## BiO$_2$ [C2/c, #15]
PBEsol results
G$_H$: 44.60 GPa
polycrystalline Young's modulus (Hill): 114.3 GPa
Poisson's ratio from the Hill-averaged bulk and shear moduli: 0.282
aggregate compressional wave velocity V$_P$: 3.941 km s⁻¹
polycrystalline transverse sound velocity: 2.173 km s⁻¹

## Mn$_2$Ti$_2$CSi$_2$ [I4/mmm, #139], using the Mn$_2$Zr$_2$CSi$_2$ cell parameters
r2SCAN results
remark: doubtful
G$_H$: 78.48 GPa
polycrystalline Young's modulus (Hill): 189.3 GPa
elastic constant C$_{11}$: 274.4 GPa
elastic constant C$_{12}$: 67.36 GPa
elastic constant C$_{13}$: 24.01 GPa
elastic constant C$_{33}$: 206.1 GPa

## KVSe2 [P63/mmc], on the lattice of KNbSe2
LDA results
G$_H$: 35.88 GPa
polycrystalline Young's modulus (Hill): 86.16 GPa
elastic constant C$_{11}$: 95.91 GPa
elastic constant C$_{12}$: 29.20 GPa
elastic constant C$_{13}$: 16.99 GPa

## Ag$_2$InGaO$_4$ [P$\bar{3}$m1, #164]
r2SCAN results
G$_H$: 34.85 GPa
polycrystalline Young's modulus (Hill): 96.52 GPa
elastic constant C$_{11}$: 200.7 GPa
elastic constant C$_{12}$: 89.73 GPa
elastic constant C$_{13}$: 85.31 GPa

## HfPtCuIn [F$\bar{4}$3m, #216]
SevenNet-0 (machine-learned potential) results
G$_H$: 9.58 GPa
polycrystalline Young's modulus (Hill): 28.19 GPa
elastic constant C$_{11}$: 162.8 GPa
elastic constant C$_{12}$: 161.5 GPa
elastic constant C$_{44}$: 28.76 GPa
Poisson's ratio from the Hill-averaged bulk and shear moduli: 0.471

## Ag$_5$InF$_8$ [C2/m, #12]
PET-MAD-S 1.6 (machine-learned potential) results
remark: doubtful: it relaxed to a cell whose proportions differ from the given one's by over 8%
G$_H$: 7.02 GPa
polycrystalline Young's modulus (Hill): 20.13 GPa
Poisson's ratio from the Hill-averaged bulk and shear moduli: 0.434
aggregate compressional wave velocity V$_P$: 3.123 km s⁻¹
polycrystalline transverse sound velocity: 1.068 km s⁻¹
elastic-constant Debye temperature T$_D$: 144.9 K

## Ta$_3$WSe$_6$ [R3, #146]
PET-OMAD-S (machine-learned potential) results
G$_H$: 60.95 GPa
polycrystalline Young's modulus (Hill): 157.5 GPa
elastic constant C$_{11}$: 162.5 GPa
elastic constant C$_{12}$: 86.43 GPa
elastic constant C$_{13}$: 107.4 GPa
elastic constant C$_{33}$: 237.5 GPa

## Fe3Pb [P4mm]
MACE-MPA-0 (machine-learned potential) results
remark: not the ground state; doubtful
G$_H$: 51.14 GPa
polycrystalline Young's modulus (Hill): 136.5 GPa
highest Gamma-point phonon wavenumber of the calculated cell: 177.5 cm-1
Poisson's ratio from the Hill-averaged bulk and shear moduli: 0.335
aggregate compressional wave velocity V$_P$: 4.421 km s⁻¹
polycrystalline transverse sound velocity: 2.205 km s⁻¹

## FeCoPdNi [P2/m, #10]
SevenNet-l3i5 (machine-learned potential) results
G$_H$: 65.95 GPa
polycrystalline Young's modulus (Hill): 177.7 GPa
Poisson's ratio from the Hill-averaged bulk and shear moduli: 0.347
aggregate compressional wave velocity V$_P$: 5.474 km s⁻¹
polycrystalline transverse sound velocity: 2.647 km s⁻¹
elastic-constant Debye temperature T$_D$: 383.2 K

## Be2HgSe3 [Cc]
PET-OMAD-S+D3(BJ) (machine-learned potential) results
G$_H$: 34.88 GPa
polycrystalline Young's modulus (Hill): 89.75 GPa
Poisson's ratio from the Hill-averaged bulk and shear moduli: 0.286
aggregate compressional wave velocity V$_P$: 4.233 km s⁻¹
polycrystalline transverse sound velocity: 2.315 km s⁻¹
elastic-constant Debye temperature T$_D$: 286.2 K

## MgHg$_2$F$_6$ [P$\bar{3}$1m, #162]
PBEsol results
G$_H$: 16.57 GPa
polycrystalline Young's modulus (Hill): 46.52 GPa
elastic constant C$_{11}$: 125.7 GPa
elastic constant C$_{12}$: 84.84 GPa
elastic constant C$_{13}$: 70.45 GPa
elastic constant C$_{33}$: 76.01 GPa

## Co$_6$AgCu [C2/m, #12]
SevenNet-0 (machine-learned potential) results
G$_H$: 47.02 GPa
polycrystalline Young's modulus (Hill): 129.8 GPa
Poisson's ratio from the Hill-averaged bulk and shear moduli: 0.380
aggregate compressional wave velocity V$_P$: 5.151 km s⁻¹
polycrystalline transverse sound velocity: 2.265 km s⁻¹
elastic-constant Debye temperature T$_D$: 333.6 K

## CdHg$_2$Zn$_2$Se$_5$ [R3m, #160]
PBEsol results
G$_H$: 17.86 GPa
polycrystalline Young's modulus (Hill): 48.34 GPa
elastic constant C$_{11}$: 76.48 GPa
elastic constant C$_{12}$: 42.85 GPa
elastic constant C$_{13}$: 39.53 GPa
elastic constant C$_{33}$: 100.6 GPa

## CoAgSn6 [R-3]
PET-OMat-S (machine-learned potential) results
G$_H$: 15.03 GPa
polycrystalline Young's modulus (Hill): 40.96 GPa
elastic constant C$_{11}$: 83.42 GPa
elastic constant C$_{12}$: 50.59 GPa
elastic constant C$_{13}$: 43.52 GPa
elastic constant C$_{33}$: 45.54 GPa

## NbTaInC [P$\bar{3}$m1, #164], using the NbVInC cell parameters
SevenNet-l3i5 (machine-learned potential) results
G$_H$: 74.04 GPa
polycrystalline Young's modulus (Hill): 199.6 GPa
elastic constant C$_{11}$: 294.3 GPa
elastic constant C$_{12}$: 155.0 GPa
elastic constant C$_{13}$: 186.7 GPa
elastic constant C$_{33}$: 331.7 GPa

## Ag4CuCl5 [R3m]
MACE-MPA-0 (machine-learned potential) results
G$_H$: 3.25 GPa
polycrystalline Young's modulus (Hill): 9.42 GPa
elastic constant C$_{11}$: 33.05 GPa
elastic constant C$_{12}$: 25.29 GPa
elastic constant C$_{13}$: 31.19 GPa
elastic constant C$_{33}$: 59.15 GPa